Calculated properties

## (110) IrNiCu2 surface [P4mm, #99], 7.4 Å thick film
r2SCAN+rVV10 results
DOS within ~0.2 eV of E_F: 0.965 states/eV per atom

## Ag3Cu7 [P4mm, #99]
r2SCAN+SOC results
DOS within ~0.2 eV of E_F: 0.290 states/eV per atom

## (11-20) La2Rh surface [R-3m, #166], 6.4 Å thick film
DFT-HSE06 results
DOS within ~0.2 eV of E_F: 0.928 states/eV per atom

## MgGa2, (0001) slab, thickness ~10 Å, Al replacing the outermost Ga atoms
TASK results
remark: doubtful
DOS within ~0.2 eV of E_F: 0.392 states/eV per atom

## (100) LaInO surface [P4/nmm, #129], 6.1 Å thick film
DFT-PBEsol results
remark: doubtful
DOS within ~0.2 eV of E_F: 0.608 states/eV per atom

## (001) Cu2InSn surface [Pmmn, #59], 14.3 Å thick film
DFT-r2SCAN results
DOS within ~0.2 eV of E_F: 0.360 states/eV per atom

## YRh2Zn2 [P4/mbm, #127]
DFT-HSE06 results
DOS within ~0.2 eV of E_F: 0.238 states/eV per atom

## (100) UCuBi2 surface [P4/nmm, #129], 6.8 Å thick film
DFT-PBEsol results
remark: not the ground state
DOS within ~0.2 eV of E_F: 2.040 states/eV per atom
degree of spin polarisation around E_F: 76.78 %
max. atomic spin moment m_s: 2.232 Bohr magnetons